DFT results

single Co adatom on the Cu(100) surface alloy with 25 at.% Pt in the outermost layer; r²SCAN+rVV10 (remark: this method missed its lab check on metal adatoms; the added element's arrangement is assumed); energy change on adsorbing an isolated atom on the surface (negative if bound): -3.611 eV
Zn2SnO4 (P4122) with Zr replacing 25% of the Sn atoms, i.e. 3.1×10²¹ Zr atoms per cm³, periodically doped with neutral impurities, r2SCAN cell parameters from before doping, excluding SOC; LAK on r²SCAN geometries (remark: not checked against measurements); calculated energy gap of the pure host crystal: 2.266 eV; calculated HOMO–LUMO gap of the doped supercell over the sampled k-points: 2.569 eV
hydroxylated (001) surface of anatase TiO2 with 4.7 terminal OH groups per nm², surface Ti atom (bonded to 6 O; 1.5 Å below the adsorbate-free surface's top heavy atom) beside intact adsorbed MoF6, surface concentration Γ = 0.78 nm⁻²; r²SCAN ΔSCF on r²SCAN+rVV10 geometries (remark: its lab check passed, but had no case like this; the real surface's full reconstruction is left out; its calibration, in a metal, may not carry over; at best metastable, as a reacted form is lower; less sure for a transition metal in a compound); Ti 2p3/2 core-level binding energy (CLBE, from the surface's pre-adsorption vacuum level, aligned to one measured peak): 463.47 eV
monoclinic zirconium oxide [P21/c, no. 14], nearest-neighbor Y(Zr)–Hf(Zr) pair, charge +1, spin 1, about C1 symmetry, nucleus: Hf with 7 O at 2.04 to 2.26 Å, part of the defect, 3.83 Å from the atom with the most spin; DD-PBE0 on HSE06 geometries (remark: the isotropic part lacks core polarization); Hf-177 isotropic HFCC: -0.01 MHz; axial part (A∥ − A_iso)/2 of the ¹⁷⁷Hf hyperfine tensor: 0.04 MHz
OOH adsorbed on Ru(0001) with an Cl precoverage of 5.9 nm⁻², surface cell area 1.02 nm²; RPBE//rev-vdW-DF2 (remark: the same calculation in rev-vdW-DF2 missed its lab check on clean surfaces; an adsorbed state may be short-lived; a bond is so stretched that an adsorbate may be little more than its pieces; includes a transfer of charge that depends on the cell, and is probably overstated); weakening of adsorption relative to the clean surface (positive if weaker): 0.61 eV
wurtzite gallium mononitride [P63mc, no. 186], nearest-neighbor Mn(Ga)–Mg(Ga) pair, 0 charge state, S = 3/2, symmetry close to Cs; DD-PBE0 on HSE06 geometries; total gallium spin population: 0.10 electrons; total magnesium spin population: 0.00 electrons; total manganese spin population: 2.97 electrons; total nitrogen spin population: -0.08 electrons
one He atom on free-standing graphene with a divacancy rebuilt as three pentagons and three heptagons; HSE06-D3(BJ) on r²SCAN+rVV10 geometries (remark: r2SCAN+rVV10 missed its lab check on the few such cases measured; partly strain, at r2SCAN+rVV10's lattice constant); energy at the top of the permeation barrier, measured from the gas-phase level: 4.71 eV; Ea for membrane permeation (from the physisorbed state): 4.73 eV
Co(tmeda) adsorbed on Al/Co-terminated CoAl(110) precovered with 5.5 AlCl per nm², 0.91 nm² cell, tmeda: tetramethylethylenediamine; rev-vdW-DF2 (remark: this method missed its lab check on clean surfaces; an adsorbed state may be short-lived); formation energy (reference phases: Co(s), CH4(g), NH3(g), H2(g)): 5.22 eV
EtOH adsorbed on bare InAs(110), coverage 0.64 per nm², intact; r²SCAN+rVV10; surface deformation energy: 0.08 eV; adsorbate preparation energy: 0.03 eV; interaction energy (E_int) of the distorted fragments, adsorbate and surface: -1.11 eV; nonlocal vdW term of the adsorption energy: -0.21 eV
F-terminated m-HfO2(-111) (18.3 F nm⁻²), surface Hf atom (bonded to 4 F and 4 O; 2.2 Å below the adsorbate-free surface's top heavy atom; one of 2 alike) beside reacted SF4 (split into F3S (with no bond to the surface) and F (on Hf)), surface concentration Γ = 0.76 nm⁻²; r²SCAN ΔSCF on r²SCAN+rVV10 geometries (remark: its lab check passed, but had no case like this; the surface is metastable, as it has a lower form; its calibration, in a metal, may not carry over; other products may be lower; less sure for a transition metal in a compound); Hf 4f7/2 core-level binding energy (CLBE, from the surface's pre-adsorption vacuum level, aligned to one measured peak): 24.78 eV
amorphous gallium zinc oxide with an atomic Ga:Zn ratio of 1:1, Ga atom (with a share of the trapped electrons; neighbours O at 1.91, 1.91 and 1.94 Å; nearest metal Ga at 2.49 Å; 1.78 Å from the defect) at an O vacancy holding one H (charge -1; as H on metal; the missing O was bonded to 2 Ga and 1 Zn; nearest metals Ga at 1.2 Å, Ga at 1.8 Å, Zn at 2.1 Å, Ga at 3.4 Å and Ga at 3.7 Å); r²SCAN ΔSCF (remark: not checked against measurements; a learned potential made the glass; metals trap two of the electrons; without the cell's charged background, about 0.2 eV higher per unit of positive charge); Ga 2p XPS binding energy shift vs. the mean over Ga atoms in the defect-free film: -0.28 eV
amorphous gallium zinc oxide with an atomic Ga:Zn ratio of 2:1, O atom (bonded to 1 Ga and 3 Zn at 1.87 to 2.05 Å), quenched, defect-free, sample ID 4; r²SCAN with semicore states (remark: such values missed their lab check; a learned potential made the glass; the sign means little, as η is near 1); ¹⁷O quadrupole coupling C_Q (eQV_zz/h): 1.78 MHz
(101) surface of α-cristobalite SiO2 with 4.9 Q³ silanols/nm², band of the C-H stretch of CH2 bonded to C and N (the higher in wavenumber of 2 such; 7 modes per cell) at the reacting site after the step O-H* + Hf(NEt2)4 → O-Hf(NEt2)3* + HNEt2, cell area 1.6 nm²; DFT-PBEsol (remark: not checked against measurements; the product may have lower forms; rough, from few k-points); IIR per cell (in-plane, x + y): 250 km/mol
the reaction Rh(CH2CHCHCH2)(Cp)* → Rh(CH2CHCHCH)(Cp)* + H* on Rh(100); harmonic transition-state theory on optB88-vdW//rev-vdW-DF2 (remark: the same calculation in rev-vdW-DF2 missed its lab check on barriers; it probably has a faster way to split); log₁₀ of the surface reaction probability per collision from the gas phase at 300 °C: 0.0
CF3C(O)CC(CF3)O on Ir(100); RPBE//rev-vdW-DF2 (remark: the same calculation in rev-vdW-DF2 missed its lab check); formation energy referenced to gas-phase H2O, CH4, HF and H2: 11.72 eV
interstitial O near the interface of SiO2 on the polar faces of 4H-SiC (model 3), 2.8 Å into the amorphous SiO2 from interface 1, the Si face, (0001), of 4H-SiC against SiO2, bonded to 2 Si at charge 0, bonded to 2 Si at charge -2, Fermi level at the VBM of 4H-SiC, against O2 molecules; DFT-HSE06 (remark: one site in one model; not checked against measurements); E_form(q = -1): 3.05 eV; E_form(q = -2): 5.06 eV
ordered Ga0.5Al0.5Sb [P-4m2, no. 115], Ru(Al), ordered alloy; DD-RSH-CAM (remark: spin-orbit coupling matters here, and is left out; less sure for a partly filled d or f shell); (+1/0) defect level above the top of the valence band: 0.38 eV; (+1/0) defect level below the bottom of the conduction band: 0.78 eV; (0/-1) defect level above the top of the valence band: 0.68 eV; (0/-1) defect level below the bottom of the conduction band: 0.48 eV
ordered Ga0.75Al0.25P [P-43m, no. 215], H(P), ordered alloy; DFT-r2SCAN; number of unpaired electrons (q = +2): 0.0; number of unpaired electrons (q = 0): 0.0; number of unpaired electrons (q = -1): 1; number of unpaired electrons (q = -2): 0.0; μ_H in the PAW sphere at defect charge state q = -1: 0.00 μ_B
bilayer of GaSe-type Ga2SeTe (Se-Ga-Ga-Te from the bottom) midway between AbbA BaaB and AbbA CbbC stacking, sites labeled bottom to top, uppercase for anions and lowercase for cations; DFT (LDA) (remark: not checked against measurements); ΔE relative to AbbA BaaB stacking: 16.44 meV per unit cell; interlayer separation measured between the facing planes of atoms: 3.337 Å; electrostatic potential offset between vacuum plateaus (top minus bottom): 591.0 mV
gas-phase ligand exchange between TaHCl4 and AlH3 to form TaH2Cl3 and AlH2Cl; collision-limit rate theory on r²SCAN-D4//ωB97X-D3(BJ) (remark: not checked against measurements; no saddle was found, and the real rate may be far lower; one step's saddle wasn't found in DFT; the pair may be trapped as a complex); upper limit to log₁₀ k at 100 °C (high-pressure limit, k in cm³ molecule⁻¹ s⁻¹): -9.4; upper limit to log₁₀ k at 200 °C (high-pressure limit, k in cm³ molecule⁻¹ s⁻¹): -9.3; upper limit to log₁₀ k at 300 °C (high-pressure limit, k in cm³ molecule⁻¹ s⁻¹): -9.3; upper limit to log₁₀ k at 400 °C (high-pressure limit, k in cm³ molecule⁻¹ s⁻¹): -9.3
Mo(110) (clean), band of the bend of CH bonded to two C and two Mo (mixed with the C-C stretch of CH bonded to two C and two Mo; the 3rd highest in wavenumber of 7 such; 2 modes per cell) at the reacting site before the step C5H5* + H* → CpH (earlier: CpH dissociates at a bond to H), cell area 1.1 nm²; r²SCAN+rVV10 (remark: such values missed their lab check in r2SCAN+rVV10); lowest harmonic frequency in the band: 1223 cm^-1; ω_harm (highest mode of the band): 1247 cm^-1
amorphous gallium zinc oxide with an atomic Ga:Zn ratio of 5:1, O atom (bonded to 2 Ga and 1 Zn at 1.79 to 2.01 Å), quenched, defect-free, sample ID 3; LAK on r²SCAN geometries (remark: such values missed their lab check; a learned potential made the glass; the sign means little, as η is near 1); ¹⁷O quadrupole coupling C_Q (eQV_zz/h): 3.76 MHz
bare β-Ga2O3(010), ordered monolayer of the sulfonic acid C8H18O3S (R-SO3H → RSO3* + H*, R = octyl, H* on a surface anion), 2.91 molecules per nm², 2 per cell; rev-vdW-DF2 (remark: this kind of calculation missed its lab check; such tilts were far too large); average cant angle of the tails, measured from the surface normal: 58 deg
a-InGaZnO (In:Ga:Zn = 3:2:1), Ga atom (neighbours O at 1.80, 1.82, 1.88 and 1.95 Å; nearest metal In at 2.98 Å; 2.46 Å from the defect) at interstitial H (charge +1; as a hydroxyl; nearest metals Ga at 2.5 Å, In at 2.6 Å, In at 2.7 Å, In at 2.8 Å and In at 2.8 Å); HSE06 ΔSCF on r²SCAN geometries (remark: not checked against measurements; a learned potential made the glass; without the cell's charged background, about 0.2 eV higher per unit of positive charge); Ga 2p XPS binding energy shift vs. the mean over Ga atoms in the defect-free film: 0.35 eV